First-principles data

HSE06+SOC gives conduction electrons in CuTaO3 in R-3, No. 148 a S (300 K, doping 1e+18 cm⁻³) of -758 μV K⁻¹, a S (300 K, doping 1e+19 cm⁻³) of -559 μV K⁻¹, a S (300 K, doping 1e+20 cm⁻³) of -362 μV K⁻¹ and a S (300 K, doping 1e+21 cm⁻³) of -169 μV K⁻¹.
r2SCAN+U predicts that PtCr2O6 in Pnnm, No. 58 (at 300 K) has a frequency at 50% cumulative lattice thermal conductivity for 100 nm grains of 107 cm^-1 and a frequency at 90% cumulative lattice thermal conductivity for 100 nm grains of 255 cm^-1.